Formula; Space group; Theory; Calculated band gap [eV]
Cs2ZrF6; P63mc; r2SCAN meta-GGA; 7.8